Simulation summary

| Compound | Space group | System | Method | Remark | Result |
|---|---|---|---|---|---|
| ZrN (zirconium(III) nitride) | P6<sub>3</sub>/mmc | +1.5% uniaxial strain along [11-20], other dimensions held | AM05 | doubtful | mean Fermi speed 4.732 10⁵ m/s |
| Eu2TeSe | R-3m | - | DFT-PBEsol | - | mean Fermi speed 1.562 10⁵ m/s; largest single-site spin moment (m<sub>max</sub>) 6.751 μB |
| CuCoFe<sub>2</sub> | Cmmm | - | DFT-PBEsol | - | mean Fermi speed 3.163 10⁵ m/s; spin polarization around the Fermi energy -46.55 %; largest single-site spin moment (m<sub>max</sub>) 2.545 μB |
| AuPtTi<sub>2</sub> | P4/mmm | on the lattice of Ti2PtCu | DFT-PBEsol | doubtful | mean Fermi speed 3.166 10⁵ m/s |
| ordered Ta<sub>0.5</sub>Nb<sub>0.5</sub>P | Pmm2 | +5.4% shear strain between [001] and [010] | DFT-PBEsol | doubtful | mean Fermi speed 3.260 10⁵ m/s |
| 4H-metallic silver | P6<sub>3</sub>/mmc | - | PBE+SOC | doubtful | mean Fermi speed 13.59 10⁵ m/s |
| SnInCu<sub>2</sub> | P4/mmm | - | WC | - | mean Fermi speed 10.36 10⁵ m/s |
| GaInNSb | Pmm2 | - | PBE+D3(BJ) | - | mean Fermi speed 7.487 10⁵ m/s |
| NiSe (nickel monoselenide) | P4<sub>2</sub>/mmc | -3% uniaxial strain along [001] | LDA+SOC | - | mean Fermi speed 2.215 10⁵ m/s |
| MgCd | Pm-3m | - | AM05 | doubtful | mean Fermi speed 12.43 10⁵ m/s |
| 1T-PtSe2 | P-3m1 | - | DFT-PBE | doubtful | mean Fermi speed 4.298 10⁵ m/s |
| CuGaO<sub>2</sub> (copper(I) gallium oxide) | I4mm | at 8 GPa | r2SCAN+D3(BJ)-ATM | - | mean Fermi speed 4.726 10⁵ m/s |